| Crystal | Symmetry | System | Theory | Phonon-limited resistivity at 300 K [μΩ cm] |
|---|---|---|---|---|
| Ni2TiGe | P63/mmc | keeping the ZrNi2Ge lattice | r2SCAN | 60.5 |